Relaxed structures from a DFT study of these cases:
- Fe on Ga's site with added H near the interface of amorphous HfO2 on amorphous InGaZnO4
- Fe on Ga's site near the interface of amorphous HfO2 on amorphous InGaZnO4

They can include metastable forms and reference structures, such as a clean host or a free molecule. Learned potentials proposed many of the starting structures, and made any amorphous part.

A periodic cell (FeGa19Hf40In20O160Zn20, net moment 5 μB), relaxed in HSE06:
260
Lattice="11 0 0 0 11 0 0 0 26.3517" pbc="T T T"
O 7.865 1.081 0.068
O 6.035 8.423 0.114
In 1.705 9.332 0.236
O 4.354 5.731 0.425
O 5.173 0.1 0.472
Ga 0.848 4.343 0.712
O 3.417 8.292 0.657
In 9.536 2.145 0.899
O 10.372 5.612 0.871
Zn 5.225 2.035 1.014
O 0.185 7.978 1.124
O 7.645 9.796 1.519
Zn 6.959 7.49 1.581
O 7.167 5.419 1.697
In 4.833 9.573 1.806
In 1.869 1.046 1.907
In 9.688 9.549 1.863
O 0.733 10.3 1.853
O 0.752 2.85 1.982
O 1.833 5.381 1.965
Zn 7.263 0.603 2.083
O 3.632 2.158 2.202
Ga 8.988 5.511 2.211
In 3.621 6.623 2.177
O 8.761 7.448 2.309
O 6.587 2.416 2.405
Ga 0.639 6.773 2.462
O 9.222 3.669 2.625
O 9.248 0.877 2.659
O 5.339 7.753 2.769
O 3.193 10.452 2.806
Zn 2.939 3.794 2.877
Zn 6.196 4.219 2.953
O 1.974 7.828 3.115
O 5.837 10.836 3.404
O 4.489 4.915 3.469
O 10.451 5.927 3.621
Ga 1.631 9.622 3.558
Zn 4.224 0.935 3.704
In 0.088 3.848 3.782
Zn 8.153 2.462 3.863
O 10.277 9.288 3.919
O 1.2 0.611 4.094
In 9.095 7.595 4.51
In 10.174 0.355 4.593
O 1.978 4.024 4.559
O 7.656 5.978 4.554
In 5.793 7.17 4.723
Ga 6.81 10.369 4.861
O 6.765 3.304 5.045
O 3.691 6.886 4.96
O 7.262 8.64 4.991
O 8.153 0.662 5.229
O 10.171 2.633 5.169
O 3.741 1.679 5.405
O 2.062 9.455 5.412
In 3.606 4.881 5.511
Ga 7.245 4.829 5.943
In 2.002 0.604 6.078
Zn 5.431 2.164 6.059
Ga 3.002 8.064 6.139
O 5.636 5.665 6.33
O 5.971 0.082 6.355
O 9.895 7.493 6.454
O 10.928 10.723 6.499
O 4.721 8.529 6.781
Zn 0.361 8.792 6.759
Ga 10.617 3.02 6.916
Ga 7.731 0.962 7.08
O 0.082 4.736 7.346
O 8.318 4.905 7.446
O 1.796 7.446 7.357
O 3.255 4.527 7.501
Ga 9.789 6.055 7.543
Ga 4.834 10.203 7.518
O 0.968 1.889 7.572
O 6.498 2.255 7.688
Zn 5.516 7.021 7.743
O 3.084 10.733 7.719
O 9.197 2.133 7.764
O 8.44 10.556 8.039
Zn 1.715 5.631 8.071
In 10.37 0.358 8.457
O 0.607 9.531 8.848
O 7.059 7.372 8.852
In 7.842 3.399 8.991
Zn 1.995 2.239 9.11
O 5.662 10.55 9.096
Ga 4.169 4.511 9.158
O 4.508 6.409 9.26
O 10.305 6.623 9.277
In 7.587 9.243 9.315
Ga 2.384 9.985 9.292
Zn 5.515 1.537 9.397
O 3.873 2.671 9.463
O 6.047 4.363 9.789
O 2.367 5.457 10.026
Ga 10.955 8.264 10.041
O 3.708 8.954 10.028
O 2.147 0.464 10.317
O 7.239 1.893 10.319
O 9.996 0.789 10.443
O 9.199 3.91 10.513
In 6.347 6.293 10.509
Ga 3.214 7.178 10.497
O 9.339 8.885 10.621
Ga 9.684 5.657 10.744
O 1.317 2.796 10.871
O 1.461 7.925 11.056
Fe 5.006 10.16 11.113
O 6.861 9.656 11.232
In 8.206 0.404 11.423
Zn 0.584 0.547 11.549
O 5.098 1.069 11.486
Ga 1.668 4.466 11.532
O 8.174 6.346 11.532
In 3.247 1.938 11.551
O 4.663 6.78 11.847
Zn 6.365 2.762 11.921
O 0.059 5.33 11.887
O 3.473 4.022 11.996
In 9.692 3.099 12.402
In 8.684 8.414 12.598
O 0.389 9.959 12.639
O 4.373 9.593 12.761
Ga 4.458 5.238 12.853
O 7.877 1.971 12.956
O 6.114 4.374 13.037
Ga 1.097 8.318 12.956
O 10.812 1.588 13.191
O 2.676 1.047 13.33
O 8.43 10.443 13.262
O 2.063 6.717 13.448
O 10.441 7.48 13.37
Zn 5.508 8.256 13.44
O 1.269 3.938 13.53
Zn 7.719 5.666 13.552
O 7.192 7.528 13.655
O 9.425 4.549 13.89
Zn 10.331 10.735 14.028
Hf 0.264 5.683 14.065
Zn 3.274 10.348 14.152
Hf 1.454 2.17 14.428
O 4.278 5.515 14.672
Hf 7.553 0.887 14.773
O 1.906 8.859 14.753
O 5.726 2.237 15.13
Hf 3.004 7.127 15.279
O 4.738 8.191 15.272
Hf 5.652 4.209 15.395
O 7.357 5.115 15.502
O 0.734 0.324 15.551
O 9.061 10.877 15.633
O 8.564 2.352 15.746
O 2.941 2.638 15.825
O 1.667 5.64 15.82
O 10.22 6.001 15.837
O 6.135 10.811 15.766
O 0.193 2.838 15.912
Hf 9.172 4.296 16.14
O 3.423 10.706 16.07
Hf 4.538 1.269 16.537
Hf 10.14 1.209 16.683
Hf 1.327 9.717 16.718
Hf 5.802 9.038 16.775
O 7.5 8.097 16.927
O 2.397 7.849 17.14
O 10.797 8.265 17.115
O 5.425 4.321 17.337
Hf 1.775 3.374 17.43
Hf 0.571 6.398 17.404
O 10.857 4.341 17.636
O 8.284 4.69 17.893
O 5.061 7.41 17.904
O 10.496 10.601 17.915
O 5.839 1.48 18.063
Hf 9.041 8.808 18.127
Hf 6.714 6.137 18.206
O 3.464 2.317 18.265
O 2.278 10.258 18.345
O 9.318 2.006 18.352
O 1.023 1.916 18.502
O 2.078 5.169 18.531
O 5.107 9.915 18.545
O 7.958 10.431 18.625
Hf 3.526 8.514 19.027
Hf 5.206 3.229 19.161
O 8.096 7.237 19.198
Hf 9.792 3.83 19.295
O 10.569 6.138 19.299
Hf 9.62 0.452 19.686
Hf 2.531 0.854 19.665
O 5.802 5.32 19.723
O 1.652 7.793 19.7
Hf 6.285 0.253 19.769
O 9.96 8.901 19.994
O 6.82 2.541 20.185
O 4.533 1.283 20.369
Hf 1.357 5.786 20.351
O 8.582 4.828 20.502
O 0.487 0.199 20.611
O 2.965 9.946 20.621
O 0.412 4.034 20.675
O 4.24 7.612 20.672
O 9.662 2.252 20.787
O 4.152 3.838 20.793
Hf 9.242 6.739 20.888
O 8.07 0.204 20.975
Hf 0.773 9.139 21.04
O 2.246 2.016 21.358
O 5.964 9.924 21.456
Hf 4.644 5.727 21.607
O 0.144 7.029 21.742
Hf 7.537 3.574 21.752
Hf 0.362 2.263 21.875
O 7.895 7.837 21.881
O 2.519 5.929 21.971
Hf 4.108 2.34 22.313
O 6.484 5.219 22.292
Hf 4.158 9.234 22.256
Hf 7.871 9.787 22.416
O 2.055 8.691 22.601
O 10.049 9.57 22.574
O 4.014 0.239 22.842
O 8.922 5.611 22.842
O 6.145 2.451 22.883
O 5.064 7.395 23.095
O 4.122 4.294 23.21
O 8.694 2.897 23.274
Hf 1.516 6.96 23.435
O 0.578 0.834 23.45
O 0.386 3.413 23.521
Hf 7.234 6.725 23.559
O 8.489 0.113 24.036
O 7.225 8.768 24.127
O 3.233 2.124 24.291
Hf 9.659 4.438 24.353
Hf 10.38 10.427 24.376
O 3.95 9.281 24.498
O 6.101 0.328 24.577
Hf 7.289 2.013 24.581
O 0.079 6.035 24.586
O 2.941 6.351 24.69
Hf 4.105 0.253 24.868
O 5.878 5.86 24.892
O 0.6 8.646 24.893
Hf 1.177 2.073 24.996
Hf 3.966 4.368 25.171
O 8.493 6.361 25.238
Hf 4.567 7.436 25.306
O 8.196 3.633 25.596
O 5.527 3.089 25.749
Hf 7.26 10.041 25.79
O 10.782 0.809 25.922
O 10.708 3.339 25.929
Hf 10.147 7.289 25.855
O 9.289 9.254 25.895
O 2.226 3.703 25.995
O 2.361 0.388 26.115
Zn 6.795 4.814 26.257

A periodic cell (FeGa19Hf40In20O160Zn20, charge +2, net moment 3 μB), relaxed in HSE06:
260
Lattice="11 0 0 0 11 0 0 0 26.3517" pbc="T T T"
O 7.837 1.032 0.055
O 6.021 8.396 0.109
In 1.713 9.338 0.243
O 5.166 0.083 0.459
O 4.301 5.717 0.484
Ga 0.926 4.372 0.713
O 3.403 8.252 0.708
In 9.469 2.184 0.844
O 10.431 5.652 0.92
Zn 5.249 2.023 0.992
O 0.168 8.031 1.104
O 7.645 9.766 1.521
Zn 6.995 7.538 1.602
O 7.18 5.436 1.689
In 4.824 9.58 1.81
O 0.737 10.345 1.839
In 1.897 1.065 1.917
O 1.926 5.482 1.904
In 9.701 9.589 1.86
O 0.918 2.951 2.048
Zn 7.264 0.582 2.083
O 3.683 2.145 2.208
O 6.637 2.435 2.35
Ga 9.001 5.522 2.25
O 8.791 7.456 2.337
Ga 0.607 6.775 2.401
In 3.58 6.724 2.481
O 9.243 0.899 2.647
O 9.26 3.672 2.609
O 5.377 7.785 2.803
O 3.185 10.438 2.828
Zn 2.929 3.781 2.872
Zn 6.172 4.216 2.891
O 1.873 7.858 3.177
O 5.854 10.85 3.423
O 4.492 4.902 3.46
O 10.473 5.93 3.631
Ga 1.568 9.662 3.585
Zn 4.224 0.924 3.715
Zn 8.149 2.478 3.818
In 0.111 3.869 3.811
O 10.316 9.334 3.921
O 1.205 0.633 4.108
In 9.15 7.617 4.523
In 10.173 0.403 4.601
O 2.008 4.089 4.58
O 7.692 5.997 4.552
In 5.861 7.209 4.763
O 3.72 6.893 4.887
Ga 6.826 10.386 4.885
O 6.777 3.278 5.042
O 7.32 8.669 5.012
O 10.196 2.657 5.194
O 8.156 0.678 5.258
O 3.748 1.684 5.413
O 2.072 9.473 5.438
In 3.652 4.87 5.539
Ga 7.264 4.817 5.899
In 2.019 0.619 6.096
Zn 5.435 2.159 6.063
Ga 3.009 8.05 6.098
O 5.64 5.643 6.294
O 5.986 0.051 6.414
O 9.913 7.504 6.478
O 10.94 10.738 6.5
O 4.738 8.477 6.761
Zn 0.387 8.791 6.764
Ga 10.62 3.05 6.944
Ga 7.731 0.978 7.101
O 1.826 7.42 7.331
O 0.061 4.758 7.44
O 8.32 4.888 7.414
Ga 4.851 10.132 7.54
O 0.985 1.918 7.59
O 3.316 4.546 7.563
Ga 9.754 6.087 7.59
O 6.456 2.246 7.721
Zn 5.531 6.957 7.745
O 3.129 10.738 7.742
O 9.181 2.164 7.774
Zn 1.739 5.616 8.061
O 8.414 10.606 8.123
In 10.378 0.372 8.426
O 7.176 7.272 8.699
O 0.575 9.515 8.842
In 7.802 3.452 8.943
Zn 1.981 2.274 9.159
O 5.688 10.398 9.176
Ga 4.182 4.548 9.269
O 4.521 6.445 9.306
O 10.231 6.656 9.34
In 7.6 9.153 9.28
Ga 2.338 10.005 9.271
Zn 5.48 1.484 9.411
O 3.897 2.694 9.56
O 6.09 4.469 9.996
O 3.604 8.908 10
O 2.394 5.423 10.103
Ga 10.889 8.306 10.075
O 2.109 0.477 10.296
O 7.138 1.952 10.312
O 10.083 0.905 10.381
O 8.964 3.958 10.649
In 6.334 6.561 10.552
Ga 3.153 7.151 10.551
O 9.265 8.998 10.618
Ga 9.598 5.683 10.796
O 1.335 2.795 10.934
Fe 4.979 9.929 11.002
O 1.384 7.901 11.088
O 6.428 8.754 11.062
O 4.963 0.676 11.273
In 8.341 0.695 11.383
Zn 0.604 0.555 11.556
In 3.297 1.886 11.568
Ga 1.685 4.449 11.624
O 8.164 6.454 11.619
Zn 6.83 3.389 11.718
O 10.98 5.221 11.91
O 4.546 6.778 11.928
O 3.468 3.948 12.141
In 9.897 3.244 12.499
In 8.636 8.466 12.594
O 4.386 9.57 12.608
O 0.205 9.903 12.555
O 7.965 2.182 12.902
Ga 4.458 5.226 12.902
Ga 1.027 8.303 12.966
O 8.028 10.509 12.996
O 10.803 1.541 13.173
O 6.185 4.55 13.152
O 2.67 0.998 13.322
O 10.384 7.465 13.398
Zn 5.517 8.185 13.353
O 2.001 6.674 13.451
O 1.142 3.894 13.582
Zn 7.766 5.818 13.743
O 7.236 7.655 13.828
O 9.384 4.607 14.005
Zn 10.317 10.729 13.989
Zn 3.297 10.307 14.138
Hf 0.221 5.705 14.152
Hf 1.445 2.108 14.471
Hf 7.439 0.968 14.629
O 4.261 5.514 14.728
O 1.895 8.877 14.665
O 5.672 2.26 15.069
O 4.683 8.271 15.159
Hf 2.99 7.125 15.25
Hf 5.677 4.233 15.402
O 8.984 10.892 15.382
O 0.683 0.306 15.509
O 8.451 2.357 15.729
O 7.343 5.21 15.69
O 6.102 10.833 15.708
O 2.89 2.613 15.835
O 1.639 5.658 15.825
O 0.121 2.778 15.933
O 10.195 6.005 15.929
O 3.381 10.719 16.045
Hf 9.177 4.267 16.214
Hf 4.538 1.257 16.516
Hf 10.015 1.159 16.587
Hf 5.811 9.02 16.703
Hf 1.312 9.724 16.712
O 7.496 8.063 16.929
O 2.399 7.868 17.096
O 10.81 8.254 17.127
O 5.393 4.273 17.332
Hf 0.593 6.398 17.449
Hf 1.766 3.34 17.474
O 10.875 4.32 17.657
O 5.055 7.383 17.81
O 10.49 10.594 17.818
O 5.856 1.453 18.034
O 8.299 4.62 17.978
Hf 6.747 6.109 18.136
Hf 9.039 8.752 18.13
O 3.479 2.267 18.245
O 9.343 1.978 18.307
O 2.264 10.245 18.336
O 2.095 5.139 18.546
O 5.122 9.886 18.481
O 1.043 1.954 18.636
O 7.983 10.408 18.564
Hf 3.549 8.488 18.987
Hf 5.228 3.201 19.131
O 8.117 7.185 19.194
Hf 9.823 3.777 19.319
O 10.582 6.109 19.328
Hf 9.665 0.409 19.644
Hf 6.314 0.224 19.726
Hf 2.554 0.83 19.657
O 5.845 5.299 19.694
O 1.67 7.752 19.665
O 9.978 8.919 19.972
O 6.837 2.501 20.166
O 4.556 1.251 20.354
Hf 1.374 5.75 20.37
O 0.518 0.151 20.606
O 8.641 4.777 20.572
O 4.278 7.591 20.637
O 2.996 9.903 20.594
O 0.429 4.012 20.724
O 9.704 2.184 20.761
O 4.168 3.819 20.751
O 8.097 0.155 20.919
Hf 9.249 6.697 20.912
Hf 0.801 9.102 21.017
O 2.27 1.98 21.36
O 5.975 9.909 21.431
Hf 4.669 5.709 21.547
Hf 7.5 3.549 21.736
O 0.163 7.014 21.747
Hf 0.386 2.211 21.864
O 7.884 7.806 21.885
O 2.551 5.934 21.977
Hf 4.174 9.219 22.226
Hf 4.126 2.296 22.264
O 6.483 5.209 22.319
Hf 7.889 9.772 22.392
O 2.076 8.669 22.588
O 10.046 9.551 22.573
O 4.007 0.212 22.832
O 6.144 2.408 22.872
O 8.932 5.657 22.899
O 4.132 4.265 23.137
O 5.072 7.374 23.117
O 8.676 2.911 23.249
Hf 1.529 6.952 23.442
O 0.614 0.814 23.461
O 0.38 3.379 23.523
Hf 7.221 6.727 23.57
O 8.492 0.117 24.004
O 7.236 8.753 24.117
O 3.285 2.145 24.283
Hf 9.708 4.4 24.323
Hf 10.386 10.42 24.363
O 3.923 9.273 24.51
O 6.099 0.287 24.555
Hf 7.294 1.964 24.559
O 0.073 6.034 24.588
O 2.944 6.31 24.73
Hf 4.108 0.252 24.856
O 0.609 8.641 24.89
Hf 1.187 2.069 25.015
O 5.793 5.808 25
Hf 4.017 4.266 25.061
O 8.444 6.332 25.306
Hf 4.52 7.468 25.3
O 8.285 3.544 25.625
O 5.576 3.054 25.709
Hf 7.256 10.014 25.783
O 10.748 0.844 25.905
Hf 10.137 7.29 25.854
O 9.283 9.251 25.875
O 10.77 3.37 25.966
O 2.283 3.699 25.981
O 2.358 0.403 26.101
Zn 6.993 4.85 26.215

A periodic cell (FeGa19Hf40In20O160Zn20, charge -1, net moment 4 μB), relaxed in HSE06:
260
Lattice="11 0 0 0 11 0 0 0 26.3517" pbc="T T T"
O 7.894 1.092 0.06
O 6.056 8.42 0.108
In 1.718 9.329 0.244
O 4.36 5.736 0.424
O 5.194 0.092 0.479
Ga 0.848 4.34 0.711
O 3.433 8.293 0.663
In 9.569 2.124 0.923
O 10.376 5.608 0.87
Zn 5.241 2.033 1.008
O 0.194 7.976 1.126
O 7.663 9.807 1.514
Zn 6.971 7.472 1.572
O 7.18 5.407 1.696
In 4.856 9.571 1.818
In 1.884 1.043 1.919
In 9.7 9.537 1.874
O 0.745 10.298 1.859
O 0.751 2.841 1.98
O 1.841 5.378 1.961
Zn 7.274 0.598 2.101
O 3.643 2.16 2.196
Ga 8.998 5.51 2.221
In 3.639 6.617 2.191
O 8.771 7.449 2.306
O 6.601 2.407 2.393
Ga 0.655 6.774 2.464
O 9.236 3.666 2.634
O 9.257 0.877 2.685
O 5.362 7.751 2.766
O 3.214 10.456 2.804
Zn 2.959 3.793 2.887
Zn 6.216 4.204 2.973
O 1.99 7.832 3.113
O 5.859 10.832 3.435
O 4.503 4.914 3.458
O 10.465 5.929 3.619
Ga 1.657 9.627 3.573
Zn 4.253 0.941 3.702
In 0.105 3.851 3.791
Zn 8.179 2.449 3.879
O 10.292 9.289 3.924
O 1.22 0.61 4.098
O 7.678 5.982 4.538
In 9.113 7.599 4.522
In 10.191 0.357 4.616
O 1.996 4.043 4.561
In 5.817 7.182 4.73
O 3.72 6.894 4.949
Ga 6.821 10.381 4.913
O 6.774 3.303 5.013
O 7.283 8.649 4.987
O 10.204 2.64 5.186
O 8.168 0.667 5.268
O 3.763 1.705 5.387
O 2.116 9.468 5.413
In 3.631 4.889 5.525
Ga 7.269 4.819 5.919
In 2.043 0.612 6.089
Zn 5.436 2.164 6.091
Ga 3.04 8.066 6.148
O 5.653 5.639 6.298
O 5.984 0.074 6.417
O 9.916 7.494 6.454
O 10.967 10.712 6.491
O 4.761 8.516 6.789
Zn 0.391 8.774 6.783
Ga 10.642 3.039 6.944
Ga 7.739 0.977 7.138
O 1.806 7.41 7.309
O 0.082 4.758 7.399
O 8.351 4.876 7.406
O 3.312 4.528 7.522
O 1.015 1.907 7.574
Ga 9.772 6.086 7.581
Ga 4.864 10.166 7.595
O 6.501 2.301 7.692
Zn 5.568 6.986 7.734
O 3.128 10.756 7.728
O 9.222 2.137 7.761
Zn 1.752 5.611 8.078
O 8.444 10.564 8.092
In 10.398 0.356 8.425
O 7.218 7.28 8.667
O 0.62 9.535 8.833
In 7.857 3.46 8.992
Zn 2.041 2.202 9.148
Ga 4.262 4.502 9.192
O 5.724 10.529 9.169
O 4.584 6.357 9.267
O 10.281 6.687 9.308
In 7.561 9.177 9.313
Ga 2.403 9.973 9.294
Zn 5.555 1.519 9.472
O 3.926 2.688 9.483
O 3.658 8.806 9.823
O 6.128 4.379 10.011
O 2.367 5.459 10.044
Ga 10.926 8.34 10.075
O 7.362 1.832 10.19
O 2.257 0.458 10.329
O 10.209 0.859 10.393
O 9.255 3.921 10.486
In 6.361 6.538 10.539
Ga 3.187 7.157 10.497
O 9.311 9.027 10.61
Ga 9.689 5.676 10.747
O 1.38 2.775 10.914
O 1.404 7.933 11.093
O 6.609 8.648 11.113
Fe 5.031 10.119 11.114
In 8.451 0.595 11.366
Ga 1.677 4.463 11.548
Zn 0.726 0.595 11.601
O 5.243 1.247 11.559
In 3.344 1.944 11.608
O 8.206 6.314 11.591
Zn 6.411 2.915 11.802
O 0.037 5.274 11.917
O 4.542 6.77 11.883
O 3.42 4.019 12.123
In 9.783 3.233 12.441
In 8.49 8.371 12.491
O 0.329 9.975 12.614
O 4.302 9.621 12.786
O 7.917 2.105 12.884
Ga 4.451 5.255 12.89
Ga 1.019 8.323 12.964
O 8.161 10.461 13.028
O 6.11 4.422 13.146
O 10.714 1.568 13.184
O 2.555 1.041 13.304
Zn 5.466 8.271 13.35
O 10.354 7.49 13.352
O 1.99 6.72 13.476
O 1.121 3.911 13.61
Zn 7.698 5.709 13.634
O 7.133 7.537 13.776
Zn 10.192 10.695 13.928
O 9.369 4.593 13.967
Hf 0.214 5.726 14.109
Zn 3.233 10.351 14.143
Hf 1.355 2.129 14.461
Hf 7.395 0.954 14.625
O 4.238 5.521 14.723
O 1.833 8.864 14.766
O 5.623 2.246 15.09
Hf 2.975 7.148 15.274
O 4.696 8.215 15.273
Hf 5.644 4.229 15.385
O 8.913 10.868 15.418
O 0.616 0.313 15.529
O 7.327 5.166 15.643
O 8.4 2.345 15.71
O 6.057 10.832 15.736
O 1.633 5.665 15.834
O 2.826 2.597 15.852
O 10.183 6 15.9
O 0.039 2.787 15.951
O 3.311 10.74 16.063
Hf 9.166 4.262 16.172
Hf 4.494 1.255 16.53
Hf 9.96 1.141 16.573
Hf 5.806 9.021 16.735
Hf 1.299 9.742 16.704
O 7.497 8.06 16.926
O 2.389 7.863 17.15
O 10.785 8.26 17.131
O 5.382 4.287 17.338
Hf 0.573 6.406 17.425
Hf 1.738 3.347 17.478
O 10.868 4.343 17.654
O 10.451 10.601 17.836
O 8.296 4.626 17.947
O 5.071 7.403 17.892
O 5.827 1.47 18.048
Hf 6.724 6.103 18.146
Hf 9.024 8.761 18.131
O 9.313 1.982 18.303
O 3.453 2.286 18.264
O 2.237 10.267 18.357
O 5.088 9.916 18.503
O 2.086 5.145 18.552
O 7.949 10.409 18.578
O 1.017 1.988 18.678
Hf 3.528 8.509 19.004
Hf 5.201 3.216 19.147
O 8.103 7.188 19.191
Hf 9.808 3.781 19.294
O 10.576 6.135 19.319
Hf 9.649 0.423 19.645
Hf 6.291 0.246 19.736
Hf 2.538 0.846 19.683
O 5.821 5.299 19.698
O 1.656 7.777 19.699
O 9.962 8.933 19.979
O 6.821 2.516 20.172
O 4.539 1.274 20.373
Hf 1.362 5.771 20.362
O 8.62 4.785 20.531
O 0.498 0.17 20.616
O 2.982 9.927 20.616
O 0.402 4.041 20.727
O 4.25 7.601 20.653
O 9.687 2.206 20.751
O 4.16 3.831 20.792
O 8.087 0.178 20.929
Hf 9.243 6.699 20.896
Hf 0.782 9.122 21.031
O 2.257 1.999 21.391
O 5.973 9.92 21.437
Hf 4.658 5.726 21.585
Hf 7.516 3.559 21.735
O 0.147 7.03 21.747
Hf 0.365 2.247 21.868
O 7.901 7.833 21.866
O 2.532 5.931 21.975
Hf 4.173 9.227 22.245
Hf 4.114 2.335 22.316
O 6.495 5.221 22.282
Hf 7.888 9.782 22.392
O 2.065 8.69 22.6
O 10.053 9.557 22.578
O 4.03 0.23 22.845
O 6.152 2.441 22.887
O 8.933 5.636 22.854
O 5.074 7.394 23.084
O 8.714 2.891 23.231
O 4.133 4.289 23.209
Hf 1.524 6.962 23.436
O 0.585 0.824 23.455
O 0.391 3.396 23.525
Hf 7.237 6.735 23.559
O 8.501 0.122 24.02
O 7.233 8.781 24.112
O 3.242 2.117 24.296
Hf 9.674 4.429 24.33
Hf 10.388 10.417 24.374
O 3.962 9.277 24.5
O 6.112 0.335 24.586
Hf 7.321 2.005 24.565
O 0.087 6.029 24.586
O 2.948 6.353 24.691
Hf 4.118 0.247 24.87
O 5.882 5.863 24.888
O 0.613 8.641 24.896
Hf 1.184 2.066 24.998
Hf 3.972 4.368 25.169
O 8.488 6.39 25.244
Hf 4.573 7.436 25.312
O 8.187 3.654 25.539
O 5.529 3.098 25.755
Hf 7.273 10.044 25.788
O 10.799 0.797 25.927
O 10.702 3.331 25.932
Hf 10.154 7.282 25.856
O 9.299 9.255 25.89
O 2.225 3.706 25.988
O 2.377 0.383 26.12
Zn 6.795 4.809 26.255
